Computed values

With r2SCAN+rVV10, we obtain for tetrakis(dimethylamido)hafnium adsorbed on a full inhibitor layer of hexafluoroacetylacetone (enol) (bound by Hhfac → C5HO2F6* + ½ H2; 2.0 per nm²), less one molecule per cell, on clean (110) facet of W (A = 1.48 nm² per cell) (remark: not checked against measurements) a molecular ΔE_ads (negative for binding) of -1.44 eV.
With PBEsol ΔSCF on r2SCAN+rVV10 geometries, we obtain for a C atom (bonded to H and 2 C, and to Co of the surface; one of 3 alike) of intact adsorbed benzene on bare Co(0001) (coverage 1.19 per nm²) (remark: not checked against measurements) a core-level C 1s binding-energy shift (relative to C bonded to H and 2 C in gaseous C6H6, after adding the adsorbate-free surface's work function) of -0.98 eV.
With transition-state theory on optB88-vdW//r2SCAN+rVV10, we obtain for the reaction Ru(EtCp)(NC4H4) → C11H12NRu* + H* (by C-H scission; Ru(EtCp)(NC4H4) = (ethylcyclopentadienyl)(pyrrolyl)ruthenium) at a full inhibitor layer of bis(dimethylamino)dimethylsilane (bound by SiMe2(NMe2)2 → SiC6H17N2* + ½ H2; 1.9 per nm²) on bare Ru(0001) (1.57 nm² cell, gas at 10 Pa) (remark: not checked against measurements; an unconfirmed saddle; with estimated vibrations) an Arrhenius activation energy referenced to the adsorbed state at 250 °C of 1.46 eV, a common logarithm of the forward reaction rate coefficient (per second, from the adsorbed state) at 250 °C of -1.5, a decadic logarithm of the reverse reaction rate constant, k in s⁻¹, at 250 °C of 8.5 and a log10 of the reaction probability at 250 °C of -11.9.
With r2SCAN meta-GGA, we obtain for ZrO2 (Pca2₁) doped with Ge at 6.25% of the cation sublattice ((111) film, 0% biaxial strain, Zr30Ge2O64 SQS cell, single domain, axis 1 = long axis, axis 3 ∥ P (fluorite reference)) (remark: not checked against measurements) a d33,f (clamped film, out-of-plane) of -4.23 pm/V.
With r2SCAN ΔSCF, we obtain for an O atom (neighbours Ga at 1.96 Å (which has 5 O), In at 2.07 Å (5 O), In at 2.12 Å (6 O); 3.97 Å from the defect) at an O vacancy (charge 0; the missing O was bonded to 2 Ga and 1 Zn; nearest metals Zn at 1.6 Å, Ga at 1.6 Å, Ga at 1.6 Å, Ga at 3.1 Å and Ga at 3.3 Å) in amorphous In-Ga-Zn oxide (In:Ga:Zn = 1:2:1) (remark: not checked against measurements; a learned potential made the glass) an O 1s BE shift vs. mean O BE of the defect-free film of -0.84 eV.
Calculations on an arsenic-for-oxygen substitution (As_O) in monoclinic Ga2O3 (O site, CN = 4 (Ga), d_avg = 2.01 Å, M = 0 μB (q = +5), 1 μB (q = +4)) with HSE06 hybrid DFT (remark: it has rearranged away from the named sites; the same atoms are lower as another defect; one charge is never the lowest (negative U); an unsure charge correction; such energies were too low in their lab check) yield a vertical electron photoionization energy of the defect in charge state +4 of 3.73 eV.
Calculations on the elementary step SiHI* → SiH* + I* on the Si-terminated (011) surface of IrSi (axes b < a < c) with r2SCAN+rVV10//rev-vdW-DF2 (remark: not checked against measurements) yield a reaction energy E_rxn, non-interacting separate adsorbates of 0.09 eV.
Calculations on Sc on Si's site next to interstitial C in 4H-SiC in P63mc (4H polytype, charge -2, Cs symmetry, local vibrational mode: the highest of 3, mainly a stretch of C-C) with RPBE at r2SCAN's lattice yield a harmonic vibrational wavenumber of 1469 1/cm.
With r2SCAN meta-GGA, we obtain for a free-standing 0.6 nm thick (001) film of PtSi in Pnma (8 atomic layers, both faces Si-terminated and cut 0.66 Å above the next Pt layer, 300 K, current along [010]) (remark: not checked against measurements) a ballistic conductance per width G/W at -0.2 eV relative to the Fermi level of 7.49 G₀/nm, a ballistic conductance per width G/W at -0.1 eV relative to the Fermi level of 6.98 G₀/nm, a ballistic conductance per width G/W at +0.1 eV relative to the Fermi level of 6.70 G₀/nm and a ballistic conductance per width G/W at +0.2 eV relative to the Fermi level of 6.41 G₀/nm.
With HSE06 hybrid DFT, we obtain for a nitrogen-for-oxygen substitution (N_O) in bixbyite In2O3 (most favourable atomic arrangement for each defect charge) (remark: the supercell may bias an open shell's anisotropy; not checked against measurements) a (dE_f/dε_∥)_min over orientations, (001) biaxial strain, tension positive, q = +2, E_F = E_VBM of -120 meV/%, a (dE_f/dε_∥)_max over orientations, (001) biaxial strain, tension positive, q = +2, E_F = E_VBM of -11 meV/%, a strain derivative of the defect formation energy for uniaxial stress along [110] (tensile strain positive), charge state +2, E_F at the VBM, minimum over defect orientations of -49 meV/% and a max. dE_f/dε over orientations (uniaxial stress ∥ [110], tensile ε > 0, q = +2, E_F = E_VBM) of 34 meV/%.
With PBEsol ΔSCF on r2SCAN+rVV10 geometries, we obtain for a surface Al atom (bonded to 6 Ni and 2 Al, and to F of the adsorbate; 0.3 Å above the adsorbate-free surface's top heavy atom) beside reacted hexafluorobutadiene (split into 2 × F (on Al) and C4F4 (on Al and Ni)) on bare NiAl (110) substrate (θ = 1.08 nm⁻²) (remark: its lab check passed, but had no case like this; its calibration, in a metal, may not carry over; other products may be lower) an Al 2p3/2 core-level binding energy relative to E_F (calibrated against one experimental peak) of 72.62 eV.
With r2SCAN meta-GGA, we obtain for a Zn atom (bonded to 5 O at 1.99 to 2.18 Å) in In-Ga-Zn oxide (amorphous, 10:1:1 metal atomic ratio) (pristine, quenched model 4) (remark: such values missed their lab check; a learned potential made the glass; the sign means little, as η is near 1) a ⁶⁷Zn quadrupolar coupling constant C_Q of -19.0 MHz and an EFG tensor asymmetry of 0.95.
With transition-state theory on rev-vdW-DF2//r2SCAN+rVV10, we obtain for the reaction N-H* + Hf(NMe2)4 → N-Hf(NMe2)3* + HNMe2 (Hf(NMe2)4 = tetrakis(dimethylamido)hafnium) at a full inhibitor layer of butanal (bound by butanal → C4H8O*; 0.9 per nm²) on amorphous Si3N4, surface groups: 4.3 NH2/nm² + 4.3 NH/nm² (lateral cell area 1.16 nm², under 10 Pa of gas) (remark: not checked against measurements; its edge-sharing tetrahedra may be unusually reactive; one patch of a glass that a learned potential made; the slab has a lower form; with estimated vibrations) a log10 of the net rate per site in s⁻¹ at 150 °C, ignoring competing reactions of -0.5, a log10 of the net rate per site in s⁻¹ at 250 °C, ignoring competing reactions of -1.9 and a log10 of the net rate per site in s⁻¹ at 350 °C, ignoring competing reactions of -2.7.
Calculations on butanal adsorbed on bare α-MoO3(010) (intact molecule, surface coverage 0.77 nm^-2) with ωB97M-V//r2SCAN+rVV10 yield an adsorption energy E_ads (negative = exothermic) of -0.50 eV.
Calculations on an O atom (bonded to 1 In and 2 Ga; 3.42 Å from the defect) at interstitial H (charge +1; as a hydroxyl; nearest metals Ga at 2.5 Å, In at 2.6 Å, In at 2.8 Å, Zn at 2.8 Å and Ga at 2.8 Å) in InGaZnO4 in the amorphous state with HSE06 on r2SCAN geometries (remark: such values missed their lab check; a learned potential made the glass; the sign means little, as η is near 1) yield an electric quadrupole coupling constant C_Q of the O-17 nucleus of 3.88 MHz.
With RPBE//PBE0-D3(BJ), we obtain for the gas-phase reaction AlH2(CH3O) → AlH(CH3O) + H (remark: not checked against measurements) a reaction enthalpy at 298 K of 321.7 kJ/mol.
With r2SCAN+rVV10, we obtain for AlEt3 adsorbed on a free monolayer of MoS2, with one top S in 16 missing (intact molecule, surface coverage 0.72 nm^-2) a Q_Bader(adsorbate), net of 0.03 e and an adsorption-induced vacuum level shift of 0.18 eV.
With RPBE on r2SCAN geometries, we obtain for a recoil event initiated on the germanium sublattice of ordered Si0.5Ge0.5 in F-43m, #216 (E_PKA = 11.9 eV, single run, coordination 4 Si, 144-atom box, 0 K, recoil angle ≈3° to [-1-1-1] and 3° to a PKA-to-neighbor bond vector, impact parameter b = 0.1 Å for Si 2.4 Å ahead) (remark: not checked against measurements) a total formation energy of the relaxed residual defects of 5.94 eV.
With LAK, we obtain for Ru on Si's site in a stack of amorphous SiO2 between Ru(0001) electrodes with 1.1 more O per nm² (site 2.1 Å from the electrode's outer plane (interface 1), 4 O neighbours, 10.5×10¹³ /cm²) (remark: one site in one model; includes another atom's leaving its site; far spins add noise; not checked against measurements) a formation energy at the electrode's Fermi level (against hcp Ru and Si) of 4.47 eV.
Calculations on gaseous Hf(NMe2)2(OMe) (name: bis(dimethylamido)(methoxo)hafnium) with ωB97M-V//ωB97X-D3(BJ) yield an E(cation, optimized) − E(cation, neutral geometry) of -0.27 eV and an E(anion//anion) − E(anion//neutral) of -0.05 eV.
With PBEsol ΔSCF on r2SCAN+rVV10 geometries, we obtain for an S atom (in C2H5S; bonded to C, and to Si of the surface; accepting an H bond from O) of the adsorbed product of the step OH* + EtSH → SEt* + H2O on α-cristobalite SiO2(101) with 4.9 Q³ silanols/nm² (θ = 0.61 nm⁻²) (remark: not checked against measurements; the product may have lower forms) a S 2p3/2 binding energy shift vs. S bound to H and C in gaseous EtSH of -0.66 eV.
Calculations on the band of the Ge-H stretch of GeH bonded to three Si (one mode per cell) at the reacting site after the step Cl* + H* → HCl(g) (with one atom from each of two neighbouring top atoms that aren't dimerised (SiH-Cl and GeH-H); each site atom also has an outer H) on otherwise hydrogen-saturated 2×1 silicon (001) surface (in-plane cell area of 2.4 nm²) with rev-vdW-DF2 (remark: not checked against measurements; the product may have lower forms) yield an IR intensity per cell from the dynamic dipole normal to the surface of 24 km/mol.
Calculations on the aqueous conversion of [Co(CH2N5)(H2O)5]²⁺ (octahedral, quintet, ligand bound by 1 ring N) to [Co(CH3N5)(OH)(H2O)4]²⁺ (octahedral, singlet, ligand bound by 1 ring N, protonated at ring N) (balanced by liquid water; ligand, in any protonation state: 5-aminotetrazolate) with PBE0-D3(BJ)/SMD//B3LYP-D4 with no outer waters (remark: not checked against measurements; a ligand is largely a radical, so the oxidation state is only formal) yield a standard free energy change ΔG° at 25 °C of 53.4 kJ/mol.
With r2SCAN+rVV10 with HSE06 band edges, we obtain for a tin-for-indium substitution (Sn_In) in ZB InAs (atoms exchanged with reservoirs of the pure elements) (remark: not checked against measurements) a defect formation energy at mid-gap of 0.24 eV and a most stable charge state with the Fermi level at midgap of 1 e.